Computed values

Task: estimate the r2SCAN meta-GGA result for Gd3Y13O24 (P1, no. 1).
Answer: shear modulus 65 GPa and Young's modulus 169 GPa

Q: What does r2SCAN+rVV10 give for GeSe3 (Pna21, no. 33)?
A: The volume is 27.5 Å³ per atom.

Task: estimate the r2SCAN+rVV10 result for RhAs4 (R-3m, no. 166).
Answer: density 7.13 g/cm³, energy above competing phases 310 meV/atom, cohesive energy 3.70 eV/atom and states at Fermi level 0.43 per eV per atom

Q: What does HSE06 hybrid DFT give for ordered Ta0.5Nb0.5O2 (P21, no. 4)?
A: The calculated band gap is 1.12 eV.

Q: What does r2SCAN meta-GGA give for SrGa2GeSiO8 (P-1, no. 2)?
A: The density is 4.01 g/cm³, the energy above competing phases is 24 meV/atom and the cohesive energy is 5.45 eV/atom.

Q: What does r2SCAN+rVV10 give for Sr2SnWO6 (P21)?
A: The calculated band gap is 2.76 eV.

Task: estimate the r2SCAN+U+rVV10 result for YVI5 (C2/m) (remark: the magnetic order is undecided).
Answer: largest atomic moment 2.72 μB, magnetisation 0.00 T and lead of parallel spins over the best other order 0.0 meV per magnetic atom

Task: estimate the r2SCAN meta-GGA result for W3Pb (Cmcm, no. 63).
Answer: density 15.91 g/cm³, energy above competing phases 62 meV/atom, cohesive energy 6.62 eV/atom and states at Fermi level 0.45 per eV per atom

Q: What does r2SCAN+U give for Mg4Mo2O9 (C2/c, no. 15)?
A: The largest atomic moment is 0.49 μB, the magnetisation is 0.15 T and the lead of parallel spins over the best other order is 1 meV per magnetic atom.

Task: estimate the r2SCAN meta-GGA result for a (001)-oriented surface of Ti5Co2Pd13 (C2/m, no. 12).
Answer: work function 4.80 eV

Q: What does r2SCAN meta-GGA give for SrCo2NbN3 (Cmcm)?
A: The calculated band gap is 0.00 eV.

Q: What does r2SCAN+U+rVV10 give for FeSnSe2O6 (P21/c, no. 14)?
A: The calculated band gap is 1.15 eV.

Task: estimate the r2SCAN meta-GGA result for GaNbWO6 (P21/c).
Answer: formation energy -2.35 eV per atom

Q: What does r2SCAN meta-GGA give for ZrFe5Ge (P4/nmm, no. 129)?
A: The volume is 13.9 Å³ per atom.

Task: estimate the r2SCAN+rVV10 result for MoMn3As3 (C2/m).
Answer: volume 16.3 Å³ per atom

Task: estimate the r2SCAN+rVV10 result for GaAlSbSe (P-3m1, no. 164).
Answer: density 4.61 g/cm³, energy above competing phases 87 meV/atom, cohesive energy 3.50 eV/atom and states at Fermi level 0.03 per eV per atom